DFT results

[vdW-DF3-opt2] titanium tritelluride in P2₁/m: net magnetic moment μ = 0.00 Bohr magnetons per atom